Dy2O2I (P-3m1) was studied in r²SCAN+rVV10, where its density equals 8.21 g/cm³, its energy above competing phases equals 165 meV/atom and its states at Fermi level equals 0.30 per eV per atom.
Within r²SCAN+D4, B3ON2F (Pnma) is found to have an energy of formation of -1.95 eV/atom.
Within HSE06 hybrid DFT, K3YSc2Se2S4 (C2/m) is found to have an energy of formation of -1.94 eV/atom.
Ta8SbSe (P4) was studied in r2SCAN meta-GGA, where its density equals 14.59 g/cm³, its energy above competing phases equals 92 meV/atom, its cohesive energy equals 7.03 eV/atom and its states at Fermi level equals 0.71 per eV per atom.